monoclinic Ga2O3, gold at an interstitial site (Au_i); HSE06 (remark: this charge state isn't settled); distance between Au and its nearest neighbor O in the +3 charge state: 1.94 Å; distance between Au and its nearest neighbor O in the +1 charge state: 1.96 Å
unsupported (111) nanosheet of 5 cation layers taken from the cubic P-43m polymorph of ZrO2, adsorbate density 2 H2O/45 Å² on each face; LDA on r²SCAN+rVV10 geometries (remark: not checked against measurements; the film left that phase as it relaxed, and what it became depends on the search; sensitive to the arrangement of H); magnitude of the vacuum-level offset between the two faces: 0.18 eV